Computed values

Formula, Symmetry, Case, Method, Remark, Result, experiment
FeCo₃Al₄, P4/mmm, -, r²SCAN, doubtful: it includes the strain energy of another functional's geometry, formation energy -0.44 eV atom⁻¹, -
Ag₂CuTiSe₄, I4̄, -, GAM, doubtful: it includes the strain energy of another functional's geometry, formation energy -0.21 eV atom⁻¹, -
Ga₇P₂N₄Sb, R3m, -, HSE06, -, density of states within about 0.4 eV of the Fermi energy 0.098 states/eV per atom, -
Se (selenium), C2/c, "+1% equibiaxial strain in (001), other strain components zero", r²SCAN+D3(BJ), -, hole effective mass (harmonic mean over directions) 1.828 mₑ; energy relative to the unstrained structure 0.447 meV/atom; average of the two in-plane principal stresses (tension taken as positive) 0.307 GPa, "unstrained Se (trigonal, P3121): hole mass = 1.4 m_e (density-of-states)"